{"formula": "ThAgAsO", "sg": "R-3m", "xc": "r2SCAN", "modulus of rigidity (G) [GPa]": 50, "Young's modulus [GPa]": 130}
{"formula": "Zr2W3Re", "sg": "P6_3/mmc, No. 194", "xc": "r2SCAN", "modulus of rigidity (G) [GPa]": 83, "Young's modulus [GPa]": 222}
{"formula": "K11Zn8InF28", "sg": "C2/m, No. 12", "xc": "r²SCAN+rVV10", "modulus of rigidity (G) [GPa]": 28, "Young's modulus [GPa]": 74}
{"formula": "LiMg4Cd2AlTe8", "sg": "I-4m2, No. 119", "xc": "r²SCAN+rVV10", "modulus of rigidity (G) [GPa]": 13, "Young's modulus [GPa]": 35}